DFT results

Compound & System & Method & Remark & Result \\
\hline
polar o-ZrO$_2$ with 6.25% of the cations replaced by Al and 1.56% of the O sites left vacant as compensation & film orientation (001), biaxial strain +1%, one Zr$_{30}$Al$_2$O$_{63}$ SQS, switching path: uniform, polar ↔ spacer layer swap & HSE06 on r2SCAN+rVV10 geometries & not checked against measurements & ferroelectric switching barrier 10.2 meV per formula unit \\
polar o-Hf$_{0.5}$Zr$_{0.5}$O$_2$ with 6.25% of the cations replaced by Ga and 1.56% of the O sites left vacant as compensation & (111) thin film, in-plane biaxial strain +2%, one Hf$_{15}$Zr$_{15}$Ga$_2$O$_{63}$ quasirandom supercell, homogeneous ferroelectric switching along the Pbcm path in which O²⁻ penetrates the cation planes & r2SCAN & not checked against measurements & ferroelectric switching barrier 175.5 meV per formula unit; total energy change on polarization reversal with the dopant configuration frozen 11.2 meV per formula unit; P$_s$ along c (ΔP/2) 77.9 μC/cm2 \\
wurtzite AlN with 16.7% Gd on the cation sublattice & (0001)-oriented film at -1% biaxial strain, single Al$_{40}$Gd$_8$N$_{48}$ special quasirandom structure, lowest unconstrained polarization-switching path found for 48 formula units & HSE06 on r2SCAN+rVV10 geometries & not checked against measurements & ferroelectric switching barrier 60.6 meV per formula unit \\
polar o-Hf$_{0.5}$Zr$_{0.5}$O$_2$ with 12.5% of the cations replaced by Bi and 3.12% of the O sites left vacant as compensation & stress-free, single Hf$_{14}$Zr$_{14}$Bi$_4$O$_{62}$ special quasirandom structure, lowest-barrier path found without constraints for polarization reversal in 32 formula units & PBEsol & not checked against measurements & ferroelectric switching barrier 22.0 meV per formula unit \\
(Li, Nb)-codoped w-GaN with Li on 12.5% and Nb on 12.5% of cation sites & stress-free, single Ga$_{36}$Li$_6$Nb$_6$N$_{48}$ special quasirandom structure, lowest-barrier path found without constraints for polarization reversal in 48 formula units & r2SCAN & not checked against measurements; the saddle is unconfirmed & ferroelectric switching barrier 63.5 meV per formula unit \\
wurtzite AlN with Ca on 8.33% of the cation sites and Si on 8.33% of the cation sites & (0001) film at +2% biaxial strain, one quasi-random Al40Ca4Si4N48 cell, uniform polarization reversal through the layered hexagonal structure & r2SCAN+rVV10 & not checked against measurements & ferroelectric switching barrier 320.7 meV per formula unit; total energy change on polarization reversal with the dopant configuration frozen 2.6 meV per formula unit; P$_s$ along c (ΔP/2) 123.5 μC/cm2 \\
wurtzite AlN with Zn on 18.8% of the cation sites and compensating vacancies on 6.25% of the N sites & no applied stress, one quasirandom Al$_{39}$Zn$_9$N$_{45}$ supercell, single-domain homogeneous reversal by way of the h-BN-type structure & r2SCAN & not checked against measurements & ferroelectric switching barrier 185.7 meV per formula unit; total energy change on polarization reversal with the dopant configuration frozen 19.7 meV per formula unit \\
wurtzite GaN with Lu on 33.3% of the cation sites & stress-free, one quasi-random Ga32Lu16N48 cell, uniform polarization reversal through the layered hexagonal structure & LDA & not checked against measurements & ferroelectric switching barrier 221.9 meV per formula unit; total energy change on polarization reversal with the dopant configuration frozen 1.5 meV per formula unit; P$_s$ along c (ΔP/2) 113.8 μC/cm2 \\
(Mg, Zr)-codoped w-GaN with Mg on 4.17% and Zr on 4.17% of cation sites & stress-free, single Ga$_{44}$Mg$_2$Zr$_2$N$_{48}$ special quasirandom structure, lowest-barrier path found without constraints for polarization reversal in 48 formula units & HSE06 on r2SCAN+rVV10 geometries & not checked against measurements & ferroelectric switching barrier 104.4 meV per formula unit \\
layer-doped Pca21 ZrO$_2$ (Y cation fraction 6.25%, adjacent cation planes parallel to the ab plane filled in succession, charge compensated by vacancies on 1.56% of the O sublattice) & polar–spacer layer exchange pathway, uniform ferroelectric switching in a Zr$_{30}$Y$_2$O$_{63}$ supercell at zero stress & r2SCAN+rVV10 & not checked against measurements & ferroelectric switching barrier 30.0 meV per formula unit; total energy change on polarization reversal with the dopant configuration frozen 14.3 meV per formula unit; P$_s$ along c (ΔP/2) 45.4 μC/cm2 \\
polar orthorhombic (Pca21) Hf0.25Zr0.75O2 with uncompensated vacancies on 6.25% of the O sites & stress-free, one quasi-random Zr24Hf8O60 cell, uniform polarization reversal with oxygen crossing the cation planes, through Pbcm & LDA & not checked against measurements & ferroelectric switching barrier 94.7 meV per formula unit; total energy change on polarization reversal with the dopant configuration frozen 11.0 meV per formula unit; P$_s$ along c (ΔP/2) 61.8 μC/cm2 \\
wurtzite Al$_{0.67}$Sc$_{0.33}$N with 16.7% Ga on the cation sublattice & (0001)-oriented film at +3% biaxial strain, single Al$_{24}$Sc$_{16}$Ga$_8$N$_{48}$ special quasirandom structure, lowest unconstrained polarization-switching path found for 48 formula units & r2SCAN+rVV10 & not checked against measurements & ferroelectric switching barrier 50.8 meV per formula unit \\
polar orthorhombic (Pca21) HfO2 with Ce on 6.25% of the cation sites & (111) film at +2% biaxial strain, one quasi-random Hf30Ce2O64 cell, uniform polarization reversal with the polar and spacer layers swapping roles & LDA & not checked against measurements; another path to the same state is lower & ferroelectric switching barrier 96.8 meV per formula unit \\
polar orthorhombic Pca2_1 phase of HfO$_2$ with 12.5% of its cations replaced by Y plane by plane in adjacent planes normal to its a axis and 3.12% of its O sites vacant for charge compensation & polar–spacer layer exchange pathway, uniform ferroelectric switching in a Hf$_{28}$Y$_4$O$_{62}$ supercell at zero stress & r2SCAN & not checked against measurements & ferroelectric switching barrier 62.5 meV per formula unit; total energy change on polarization reversal with the dopant configuration frozen 36.8 meV per formula unit; P$_s$ along c (ΔP/2) 43.1 μC/cm2 \\
Ce-doped polar orthorhombic ZrO$_2$ (Pca2₁) with Ce on 6.25% of cation sites & film orientation (001), biaxial strain -2%, one Zr$_{30}$Ce$_2$O$_{64}$ SQS, switching path: uniform, via tetragonal & r2SCAN & not checked against measurements & ferroelectric switching barrier 34.4 meV per formula unit; total energy change on polarization reversal with the dopant configuration frozen 2.8 meV per formula unit; P$_s$ along c (ΔP/2) 55.8 μC/cm2 \\
wurtzite Al$_{0.67}$Sc$_{0.33}$N with 16.7% Ga on the cation sublattice & stress-free, single Al$_{24}$Sc$_{16}$Ga$_8$N$_{48}$ special quasirandom structure, lowest-barrier path found without constraints for polarization reversal in 48 formula units & PBEsol & not checked against measurements & ferroelectric switching barrier 66.4 meV per formula unit \\
ZrO$_2$ (polar orthorhombic, No. 29) doped with Ga and Ta on 3.12% and 3.12% of the cation sites respectively & zero pressure, single Zr$_{30}$GaTaO$_{64}$ SQS realization, uniform (no nucleation or domain walls) switching via Pbcm with through-plane O displacement past the cations & r2SCAN & not checked against measurements & ferroelectric switching barrier 140.7 meV per formula unit; total energy change on polarization reversal with the dopant configuration frozen -1.1 meV per formula unit; P$_s$ along c (ΔP/2) 71.1 μC/cm2 \\
(Zn, Zr)-codoped w-AlN with Zn on 16.7% and Zr on 16.7% of cation sites & stress-free, single Al$_{32}$Zn$_8$Zr$_8$N$_{48}$ special quasirandom structure, lowest-barrier path found without constraints for polarization reversal in 48 formula units & PBEsol & not checked against measurements & ferroelectric switching barrier 66.6 meV per formula unit \\
polar orthorhombic (Pca21) Hf0.5Zr0.5O2 with Y on 6.25% of the cation sites and compensating vacancies on 1.56% of the O sites & (001) film at +2% biaxial strain, one quasi-random Hf15Zr15Y2O63 cell, uniform polarization reversal with oxygen crossing the cation planes, through Pbcm & LDA & not checked against measurements & ferroelectric switching barrier 143.0 meV per formula unit; total energy change on polarization reversal with the dopant configuration frozen 3.7 meV per formula unit; P$_s$ along c (ΔP/2) 67.1 μC/cm2 \\
polar orthorhombic (Pca21) Hf0.5Zr0.5O2 with Mg on 3.12% of the cation sites and compensating vacancies on 1.56% of the O sites & (001) film at -1% biaxial strain, one quasi-random Zr16Hf15MgO63 cell, uniform polarization reversal through the tetragonal structure & LDA & not checked against measurements & ferroelectric switching barrier 43.4 meV per formula unit; total energy change on polarization reversal with the dopant configuration frozen 10.7 meV per formula unit; P$_s$ along c (ΔP/2) 54.6 μC/cm2 \\
wurtzite GaN with 33.3% Y on the cation sublattice & uniform switching path through layered-hexagonal, (0001) film, ε$_{biax}$ = +3%, one quasirandom Ga$_{32}$Y$_{16}$N$_{48}$ cell & HSE06 on r2SCAN+rVV10 geometries & not checked against measurements & ferroelectric switching barrier 225.8 meV per formula unit \\
(Zn, Hf)-codoped w-GaN with Zn on 25% and Hf on 25% of cation sites & stress-free, single Ga$_{24}$Zn$_{12}$Hf$_{12}$N$_{48}$ special quasirandom structure, lowest-barrier path found without constraints for polarization reversal in 48 formula units & r2SCAN+rVV10 & not checked against measurements & ferroelectric switching barrier 77.1 meV per formula unit \\
wurtzite-type ZnO containing In at 4.17% of cation sites and charge-balancing cation vacancies at 2.08% of cation sites & stress-free, single Zn$_{45}$In$_2$O$_{48}$ special quasirandom structure, lowest-barrier path found without constraints for polarization reversal in 48 formula units & LDA & not checked against measurements & ferroelectric switching barrier 53.6 meV per formula unit \\
polar orthorhombic (Pca21) ZrO2 with Al on 3.12% of the cation sites and F on 1.56% of the anion sites & stress-free, one quasi-random Zr31AlO63F cell, uniform polarization reversal with the polar and spacer layers swapping roles & r2SCAN+rVV10 & not checked against measurements; the band's highest image may be no saddle; another path to the same state is lower & ferroelectric switching barrier 95.4 meV per formula unit \\